DFT results

Task: estimate the transition-state theory on rev-vdW-DF2//r2SCAN+rVV10 (no better than guessing on published processes) result for the initial uptake of tetrakis(ethylmethylamido)hafnium after the inhibitor butanal (100 Pa; a layer with a one-molecule gap in each cell wherever it stays) on bare W(110) versus amorphous Si3N4 with 4.3 NH2 and 4.3 NH per nm² (precursor at 10 Pa) (remark: this method missed its lab check on sticking probabilities; first steps on ideal surfaces, not a film's selectivity; one patch of a glass that a learned potential made; the slab has a lower form; this approach missed its lab check on selectivity; uptake on W(110) may be too high).
Answer: orders of magnitude by which uptake on W(110) is faster than on Si3N4 at 150 °C -6.5, orders of magnitude by which uptake on W(110) is faster than on Si3N4 at 250 °C -5.7 and orders of magnitude by which uptake on W(110) is faster than on Si3N4 at 350 °C -5.2